First-principles data

Q: What does r²SCAN+rVV10 give for thiophene adsorbed on Ru(0001), with a full layer of H in fcc hollows (adsorbed as the whole molecule, 0.99 per square nanometre)?
A: The q_ads (Bader, net) is 0.04 e and the change in surface work function due to the adsorbate is -0.25 eV.

Task: estimate the rev-vdW-DF2 result for C2 adsorbed on Ni/Si-terminated NiSi(111) precovered with 13.0 Si per nm² (1.16 nm² cell) (remark: the surface itself rearranges).
Answer: total net Bader charge summed over the adsorbate atoms -2.71 e, ΔΦ (after minus before adsorption) -0.09 eV and largest harmonic frequency of the adsorbed species 1318 cm^-1